Calculated properties

PET-OMAD-S (machine-learned potential) run on Sc-Cu-Sn compound ScCuSn in F-43m, #216 (remark: without LO-TO splitting) finished: highest Γ-point phonon frequency = 231 1/cm
GW (G0W0 from PBE) run on cubic boron monoarsenide, biaxial ε∥ = -1.2%, (110) plane finished: calculated Eg (direct) = 3.979 eV [experiment: unstrained BAs (F-43m): smallest direct gap 4.12 eV (298 K, ellipsometry)]
DFT (PBEsol) run on beryllium zinc sulfide BeZnS2 in P3m1, #156 finished: εs = 8.1
DFT (PBEsol) run on Al2PAs in P-4m2, #115, biaxial ε∥ = -1%, (001) plane finished: unit-cell parameter a = 3.901 Å, unit-cell edge length c = 5.626 Å, density = 3.100 g/cm³, mean distance to the closest neighbouring atom = 2.391 Å, d_min(As–first shell) = 2.434 Å, d_max from As to its first coordination shell = 2.434 Å
r²SCAN+rVV10 run on HfSn3O8 in Immm (remark: doubtful: it includes the strain energy of another functional's geometry) finished: ΔE_mix vs. P42/mnm SnO2 and P42/mnm HfO2 = 16.03 meV per atom
DFT (r2SCAN) run on magnesium zinc selenide MgZnSe2 in R-3m, #166 finished: calculated Eg (direct) = 1.184 eV
PET-OMat-S (machine-learned potential) run on gamma-molybdenum monocarbide in P-6m2, #187, [11-20] axis strained uniaxially by +0.75% finished: E(ε) − E(0) = 0.833 meV per atom, longitudinal stress in uniaxial tension (+) or compression (−) = 3.690 GPa
DFT (PBEsol) run on wurtzite cadmium monosulfide in P6_3mc, #186, at 1.5 GPa (remark: doubtful) finished: average linear CTE at 300 K = 1.770 ×10⁻⁶ K⁻¹ [experiment: CdS (P63mc) at ambient pressure: linear thermal expansion coefficient 4.2 10⁻⁶/K (300 to 343 K)]